{"formula": "monoclinic C5 Fe1 O5", "sg": "C2/c, monoclinic", "case": "under 2 GPa pressure", "xc": "r²SCAN0", "calculated band gap [eV]": 5.72}
{"formula": "tetragonal Hg4 Se1 Te4 Zn1", "sg": "I-4m2, tetragonal", "xc": "DFT-HSE06", "calculated band gap [eV]": 0.21}
{"formula": "orthorhombic Ag2 Fe1 Ge1 Se4", "sg": "Pmn2_1, orthorhombic", "xc": "DFT-HSE06", "remark": "not the ground state", "calculated band gap [eV]": 1.13}
{"formula": "tetragonal gallium mononitride", "sg": "P4_2/mnm, tetragonal", "xc": "DFT-HSE06", "calculated band gap [eV]": 3.22, "observed": "GaN (P63mc): band gap 3.39 eV (bulk)"}
{"formula": "monoclinic Cd4 S1 Se2 Sn1 Te2", "sg": "C2/m, monoclinic", "case": "lattice fixed to that of Pb4SnSTe2Se2", "xc": "DFT-r2SCAN", "calculated band gap [eV]": 0.49}
{"formula": "hexagonal Ag1 Lu1 O2", "sg": "P6_3/mmc, hexagonal", "xc": "DFT-HSE06", "calculated band gap [eV]": 3.69}
{"formula": "MgSbTe2I", "sg": "C2/m", "xc": "evGW@r²SCAN", "calculated band gap [eV]": 2.12}
{"formula": "gamma titanium monoaluminide", "case": "under uniaxial strain of -1% in the [001] direction", "xc": "DFT (LDA)", "calculated band gap [eV]": 0.00, "observed": "unstrained TiAl (phase not stated): band gap 0 eV (metallic, no gap)"}